First-principles data

r2SCAN, with independent particles gives Al2Tc2HfSc3 in Pn-3m a film's extinction coefficient k at 365 nm of 3.13 and a film's refractive index n at 365 nm of 3.30.
r2SCAN with the gap of HSE06, with independent particles gives Bi2PbS4 in R-3m a film's extinction coefficient k at 365 nm of 3.05 and a film's refractive index n at 365 nm of 4.86.
r2SCAN with the gap of HSE06, with independent particles gives HgCu2SiSe3S in Cm a film's extinction coefficient k at 365 nm of 0.71 and a film's refractive index n at 365 nm of 3.11.
r2SCAN, with independent particles gives NbP2 in Cmc21 a film's extinction coefficient k at 365 nm of 2.33 and a film's refractive index n at 365 nm of 3.60.